We ran HSE06 on the (100) surface of Pd8Au2Te (space group C2/m) (20.6 Å film) (remark: doubtful: it includes the strain energy of another functional's geometry) and found that its E<sub>surf</sub> is 1.41 J/m².
When the Zn<sub>2</sub>WMoN<sub>4</sub>(11-20) surface (space group P-6m2, No. 187) (4.3 Å thick film) is calculated with rev-vdW-DF2 (remark: doubtful: it includes the strain energy of another functional's geometry), the E<sub>surf</sub> is 2.68 J/m².
When the (010) face of NaC (sodium carbide) (space group Immm, No. 71) (8.1 Å thick film) is calculated with r2SCAN+D3(BJ), the E<sub>surf</sub> is 0.69 J/m².
We ran r2SCAN+rVV10 on the Ni<sub>2</sub>AuInSb(11-20) surface (space group P3m1, No. 156) (8.5 Å thick film) and found that its E<sub>surf</sub> is 1.24 J/m².
When the (10-11) surface of AlB2-type TaB2 (space group P6/mmm) (4.1 Å film) is calculated with PBEsol, the E<sub>surf</sub> is 2.26 J/m².
When the (110) surface of Ir2Rh (space group P4/mmm) (7.6 Å film) is calculated with SG4 (remark: doubtful: it includes the strain energy of another functional's geometry), the E<sub>surf</sub> is 3.31 J/m².
We ran BLYP on the Ca<sub>2</sub>H<sub>3</sub>Br(10-10) surface (space group P-3m1, No. 164) (10.0 Å thick film) (remark: doubtful: it includes the strain energy of another functional's geometry) and found that its E<sub>surf</sub> is 0.70 J/m².
We ran HSE06 on the Bi<sub>2</sub>AsTe(10-10) surface (space group R-3m, No. 166) (5.2 Å thick film) (remark: doubtful: it includes the strain energy of another functional's geometry) and found that its E<sub>surf</sub> is 0.18 J/m².
We ran PBEsol on the (010) surface of BaAu2SnS4 (space group I222) (7.7 Å film) and found that its E<sub>surf</sub> is 0.14 J/m².
When the (100) surface of Cs2HgClBr3 (space group Immm) (5.4 Å film) is calculated with PBEsol, the E<sub>surf</sub> is 0.11 J/m².
When the Na<sub>2</sub>LiPSe<sub>4</sub>(100) surface (space group I-4, No. 82) (3.6 Å thick film) is calculated with r2SCAN+D3(BJ) (remark: doubtful: it includes the strain energy of another functional's geometry), the E<sub>surf</sub> is 0.38 J/m².
When the Gd<sub>2</sub>ZrO<sub>5</sub>(001) surface (space group Cmcm, No. 63) (16.3 Å thick film) is calculated with r²SCAN (remark: doubtful: it includes the strain energy of another functional's geometry), the E<sub>surf</sub> is 1.32 J/m².
We ran rigid-ion Morse (force field) on the MgSi<sub>2</sub>O<sub>5</sub>(001) surface (space group Cmcm, No. 63) (19.2 Å thick film) and found that its E<sub>surf</sub> is 1.08 J/m².
We ran r²SCAN on the (100) face of KBH<sub>4</sub> (potassium borohydride) (space group P4<sub>2</sub>/nmc, No. 137) (4.6 Å thick film) and found that its E<sub>surf</sub> is 0.23 J/m².
When the LiGaSi(110) surface (space group F-43m, No. 216) (4.1 Å thick film) is calculated with LDA, the E<sub>surf</sub> is 0.96 J/m².
When the (110) surface of CaPtP (space group Pmc21) (3.8 Å film) is calculated with rev-vdW-DF2 (remark: doubtful: it includes the strain energy of another functional's geometry), the E<sub>surf</sub> is 1.19 J/m².